compound; system; method; remark; VBM depth below vacuum [eV]
Cd2AsPSe6; sheet; PBEsol; doubtful; 5.82
(010) monoclinic Ba2BiTaO6 surface; 12.2-Å-thick slab; r2SCAN; -; 5.28